DFT results

compound, symmetry, system, functional, remark, highest phonon wavenumber at q = 0 (without LO–TO splitting) [cm^-1]
Na2HgTe (sodium mercury telluride), Fm-3m, -, PET-OMat-S (machine-learned potential), without LO-TO splitting, 132
BaLa2O2 (barium lanthanum oxide), I4/mmm, cell parameters taken from BaY2O2, HISS, without LO-TO splitting, 465